Cu2HfIn (Fm-3m, #225) by DFT (r2SCAN) => density 10.91 g/cm³, energy above competing phases -9 meV/atom, cohesive energy 4.35 eV/atom, states at Fermi level 0.30 per eV per atom
Sc3Ru2Zn (P4/mmm, #123) by DFT (r2SCAN) => density 6.52 g/cm³, energy above competing phases 1 meV/atom, cohesive energy 4.93 eV/atom, states at Fermi level 0.63 per eV per atom